Compound; Symmetry; Functional; Calculated gap between occupied and unoccupied bands at the sampled k-points (may overestimate the band gap, reported as 0 below 0.1 eV) [eV]
CdMn4O8; R-3m, No. 166; r2SCAN; 0.00
OsCrO5; C2/c, No. 15; r2SCAN; 0.00
Co2CsF5; Imma, No. 74; r2SCAN; 0.62
Fe3Ba2O5; P2/m, No. 10; r2SCAN; 0.82
RbFeSe2O8; P321; r2SCAN; 1.75
Cr3AsO7; R3m, No. 160; r2SCAN; 0.28
Zn3Eu2Ge; Pmc2_1, No. 26; PBE+U; 0.00